Calculations on a surface Zr atom (bonded to 7 O and H, and to Si of the adsorbate; 1.2 Å below the adsorbate-free surface's top heavy atom) beside reacted SiH2I2 (split into SiH2 (on O and Zr), I (on Zr) and I (with no bond to the surface)) on hydroxylated m-ZrO2(-111) at a bridging OH coverage of 4.5 nm⁻² (coverage = 0.75/nm2) with r²SCAN ΔSCF on r²SCAN+rVV10 geometries (remark: its lab check passed, but had no case like this; its calibration, in a metal, may not carry over; other products may be lower; less sure, as electrons probably drifted into a level that the hole pulls down; less sure for a transition metal in a compound) yield a core-level Zr 3d5/2 binding energy (from the vacuum level of the adsorbate-free surface, calibrated to one measured line) of 186.37 eV.